{"compound": "Yb2SO", "space_group": "#123", "system": "+2% (001) biaxial strain", "method": "GGA-PBE", "remark": "doubtful", "computed band gap [eV]": 0.00}
{"compound": "BiSbTe3", "space_group": "#156", "method": "HSE06@PBE", "computed band gap [eV]": 0.52}
{"compound": "BiSbSe3", "space_group": "#8", "method": "PBE+D3(BJ)", "remark": "doubtful: the gap is so narrow that the bands may be crossed or inverted", "computed band gap [eV]": 0.13}
{"compound": "A15 Nb3Pt", "space_group": "#223", "system": "ε_[110] = -1%, uniaxial", "method": "GGA-PBE", "computed band gap [eV]": 0.00, "lab value": "unstrained Nb3Pt (A15, Pm-3n): band gap = 0 eV (a metal, no gap)"}